Calculated properties

Gd2MgO4 (P63/mmc, No. 194) was studied in r2SCAN meta-GGA, where its theoretical density equals 7.04 g/cm3, its energy relative to competing phases equals 94 meV per atom and its atomisation energy per atom equals 6.43 eV/atom. nitratine (NaNO3) (R-3c) was studied in r2SCAN meta-GGA, where its theoretical density equals 2.32 g/cm3, its energy relative to competing phases equals -249 meV per atom and its atomisation energy per atom equals 3.88 eV/atom. In experiments on it, the density is 2.26 g/cm³ (293 to 298 K) and the cohesive energy is 1795.4 kJ/mol (enthalpy of atomisation at 298.15 K). Cu2RuO5 (P-1, No. 2) was studied in r2SCAN meta-GGA, where its theoretical density equals 6.25 g/cm3, its energy relative to competing phases equals 49 meV per atom, its atomisation energy per atom equals 4.34 eV/atom and its DOS at the Fermi level equals 0.32 per eV per atom. BaLaYHfO6 (P21, No. 4) was studied in r2SCAN meta-GGA, where its theoretical density equals 7.11 g/cm3, its energy relative to competing phases equals 22 meV per atom and its atomisation energy per atom equals 7.04 eV/atom. MgFe3Al2 (P-3m1, No. 164) was studied in r2SCAN meta-GGA, where its theoretical density equals 4.93 g/cm3, its energy relative to competing phases equals 162 meV per atom, its atomisation energy per atom equals 3.85 eV/atom and its DOS at the Fermi level equals 0.46 per eV per atom. Within r2SCAN meta-GGA, Sc2Re (I4/mcm, No. 140) is found to have a theoretical density of 7.42 g/cm3, an atomisation energy per atom of 5.27 eV/atom and a DOS at the Fermi level of 0.862 per eV per atom. LiCuMn3Se4 (P-42m) was studied in r2SCAN meta-GGA, where its theoretical density equals 4.57 g/cm3, its energy relative to competing phases equals 52 meV per atom and its atomisation energy per atom equals 3.65 eV/atom. Within r2SCAN+U, KCr3O8 (C2/m, No. 12) is found to have a theoretical density of 3.02 g/cm3 and an energy relative to competing phases of -24 meV per atom. Within r2SCAN+rVV10, Sc2MgGeP4 (P2/m) is found to have a theoretical density of 3.23 g/cm3, an energy relative to competing phases of 54 meV per atom, an atomisation energy per atom of 4.56 eV/atom and a DOS at the Fermi level of 0.06 per eV per atom. NiW2O7 (P2/c, No. 13) was studied in r2SCAN+U+rVV10, where its theoretical density equals 8.08 g/cm3 and its energy relative to competing phases equals 39 meV per atom. SrCuZnF7 (C2/c) was studied in r2SCAN meta-GGA, where its theoretical density equals 4.81 g/cm3 and its atomisation energy per atom equals 4.03 eV/atom. Sr2Y2CP2 (P4/nmm, No. 129) was studied in r2SCAN meta-GGA, where its theoretical density equals 3.53 g/cm3, its energy relative to competing phases equals 29 meV per atom, its atomisation energy per atom equals 4.85 eV/atom and its DOS at the Fermi level equals 0.24 per eV per atom. Within r2SCAN meta-GGA, FeGe2 (P4/mmm) is found to have a theoretical density of 7.28 g/cm3, an energy relative to competing phases of 179 meV per atom, an atomisation energy per atom of 4.00 eV/atom and a DOS at the Fermi level of 0.33 per eV per atom. Experiment gives FeGe2 (tetragonal, I4/mcm) a density of 7.7 g/cm³. Within r2SCAN+rVV10, CoGeMoSe6 (P1, No. 1) is found to have a theoretical density of 5.63 g/cm3, an energy relative to competing phases of 47 meV per atom, an atomisation energy per atom of 3.90 eV/atom and a DOS at the Fermi level of 0.20 per eV per atom. Ag2ZnSnS3 (P21, No. 4) was studied in r2SCAN+rVV10, where its theoretical density equals 5.47 g/cm3, its energy relative to competing phases equals 50 meV per atom and its atomisation energy per atom equals 3.41 eV/atom. Within r2SCAN+rVV10, V2OS3 (P-1, No. 2) is found to have a theoretical density of 3.63 g/cm3, an energy relative to competing phases of 81 meV per atom, an atomisation energy per atom of 5.05 eV/atom and a DOS at the Fermi level of 0.12 per eV per atom. Within r2SCAN+U, CaYNiF7 (P63mc, No. 186) is found to have a theoretical density of 3.19 g/cm3 and an energy relative to competing phases of 194 meV per atom. BaMnNi2AlAs2 (I4/mmm) was studied in r2SCAN meta-GGA, where its theoretical density equals 6.16 g/cm3, its energy relative to competing phases equals 21 meV per atom, its atomisation energy per atom equals 4.21 eV/atom and its DOS at the Fermi level equals 0.36 per eV per atom. K6Ag6BrF23 (Cm) was studied in r2SCAN meta-GGA, where its theoretical density equals 3.73 g/cm3, its energy relative to competing phases equals 42 meV per atom and its atomisation energy per atom equals 3.06 eV/atom. Zr3Pt4Sb4 (P-43m, No. 215) was studied in r2SCAN meta-GGA, where its theoretical density equals 9.99 g/cm3, its energy relative to competing phases equals 32 meV per atom and its atomisation energy per atom equals 5.51 eV/atom. K13Cu15Te14 (P3, No. 143) was studied in HSE06+D3, where its theoretical density equals 4.85 g/cm3 and its energy relative to competing phases equals 35 meV per atom. Within r2SCAN+rVV10, Zn4PF5 (P31m) is found to have a theoretical density of 3.36 g/cm3, an energy relative to competing phases of 157 meV per atom and an atomisation energy per atom of 3.34 eV/atom. Sc8Fe3Ru4 (Pm-3m, No. 221) was studied in DFT (PBEsol), where its theoretical density equals 6.30 g/cm3, its energy relative to competing phases equals 149 meV per atom and its DOS at the Fermi level equals 1.12 per eV per atom. HfTi2Ni9 (P63/mmc, No. 194) was studied in r2SCAN meta-GGA, where its theoretical density equals 9.42 g/cm3, its energy relative to competing phases equals 17 meV per atom, its atomisation energy per atom equals 5.26 eV/atom and its DOS at the Fermi level equals 0.26 per eV per atom.